Computed values

Formula & Symmetry & Method & Result \\
\hline
Sc4NiAu2Zn & R-3m & DFT (r2SCAN) & unsigned quadrupole coupling constant (QCC) of Zn 3.66 MHz; max. NQR freq. (Zn) 1.10 MHz \\
BaTeS2 & Imm2 & r2SCAN+rVV10 shifted to the HSE06 gap & computed offset of the absorption onset above the band gap 0.44 eV; photon energy hν at the 10 per micron onset of direct absorption 3.11 eV; direct optical absorption coefficient α at λ = 589 nm 0.70 per μm; ideal solar cell efficiency η (thickness L = 0.5 μm, direct absorption) 15.8 % \\
monoclinic ZrSbSe₄ & C2/m & r2SCAN+rVV10 & shear elastic modulus 17.0 GPa; Young's modulus of elasticity 43.4 GPa; Poisson's ratio 0.28; crystal density 5.47 g cm⁻³; bulk modulus 26.4 GPa; universal anisotropy factor AU 4.7 \\
Sc2NiZnC & P4/mmm & DFT (r2SCAN) & average imaginary part of the interband relative permittivity (800–2500 nm) 20 \\
orthorhombic Sr₃Mg₂Ga₉ & Immm & DFT (r2SCAN) & CIE L* 82; redness (a*) 0.00; CIE b* -3; C* value in CIELAB color space 3 \\
orthorhombic Mg₃Pd & Pmmn & DFT (r2SCAN) & Bader volume averaged over Mg sites 7.5 Å^3; Bader volume averaged over Pd sites 50.3 Å^3 \\
tetragonal La₂Au₃Ga₄Ge & P4̄m2 & DFT (r2SCAN) & Fermi-level DOS projected onto La 5d orbitals (per eV per La atom) 0.63; Fermi-level DOS projected onto La 4f orbitals (per eV per La atom) 0.095; Fermi-level DOS projected onto Au 5d orbitals (per eV per Au atom) 0.079; Fermi-level DOS projected onto Ga 4s orbitals (per eV per Ga atom) 0.044; Fermi-level DOS projected onto Ga 4p orbitals (per eV per Ga atom) 0.30; Fermi-level DOS projected onto Ge 4s orbitals (per eV per Ge atom) 0.069 \\
La4Al6O15 & C2/c & DFT (r2SCAN) & B/G 2.66; speed of longitudinal sound waves 5.26 km s⁻¹; transverse sound velocity 2.64 km s⁻¹; average sound velocity 2.96 km s⁻¹; characteristic Debye temperature Θ 369 K; minimum phonon thermal conductivity 1.0 W m⁻¹ K⁻¹ \\
Cs2SbBr6Cl & Fm-3m & r2SCAN+rVV10 shifted to the HSE06 gap & long-wavelength refractive index 2.49; ε∞ 6.19; index of refraction at 589 nm 2.43; photon energy hν at the 1 per micron onset of direct absorption 1.66 eV; computed offset of the absorption onset above the band gap 0.81 eV; photon energy hν at the 10 per micron onset of direct absorption 1.79 eV \\
Sb3AsTe6 & P21/m & r2SCAN+rVV10 & hole density-of-states effective mass 2.4 m_0; Nv at 300 K 9.4e+19 per cm³; energy offset between the first and second valence bands 0.04 eV \\
Pt3Ag2 & I4/mmm & DFT (r2SCAN) & CIE L* 86; redness (a*) -1; CIE b* 6; C* value in CIELAB color space 6 \\
tetragonal Pr₂Pt₂In & P4/mbm & DFT (r2SCAN) & In 5p electron count per atom (filled states) 2.1; mean energy of the filled indium 5p states measured from the Fermi level -2.22 eV \\